Simulation summary

[r²SCAN on HSE06 geometries] monoclinic HfO2, substitutional Sn on the Hf site (SnHf), charge +1, spin 1/2, about C1 symmetry: net spin on all the Hf atoms = -0.05 electrons, net spin on all the O atoms = 1.05 electrons, net spin on all the Sn atoms = -0.01 electrons